DFT results

Q: What does RPBE on rescaled rev-vdW-DF2 geometries give for F penetration into stepped Rh(211) (F coverage 1.4 atoms/nm², from the most stable surface site to the most stable subsurface site up to 2.15 Å deep) (remark: not checked against measurements; the saddle leads to a state with a displaced host atom)?
A: The overall barrier (without zero-point energy) is 4.26 eV.